Crystal  Space group  System  Method  Remark  Density of states within about 0.2 eV of the Fermi energy [states/eV per atom]
HfTiSe2Te2  P2/m  sheet, 1 layer  DFT (LDA)  doubtful: the k-mesh, or the interpolation on it, may be too coarse  0.273